DFT results

BiCdTe [R-3m, no. 166]; HSE06 with spin-orbit coupling; SOC-induced band gap narrowing (HSE06): 0.00 eV; band gap calculated using HSE06 without spin–orbit coupling: 0.00 eV
Sb2Po [P-3m1, no. 164]; HSE06 with spin-orbit coupling; SOC-induced band gap narrowing (HSE06): 0.00 eV; band gap calculated using HSE06 without spin–orbit coupling: 0.00 eV
Ba3PbPo3Te [Pm-3m]; HSE06 with spin-orbit coupling; SOC-induced band gap narrowing (HSE06): 1.46 eV
ThTe2 [P-62m, no. 189]; HSE06 with spin-orbit coupling; SOC-induced band gap narrowing (HSE06): 0.00 eV
Sb2SiTe4 [R-3m, no. 166]; HSE06 with spin-orbit coupling; SOC-induced band gap narrowing (HSE06): 0.28 eV; band gap calculated using HSE06 without spin–orbit coupling: 0.28 eV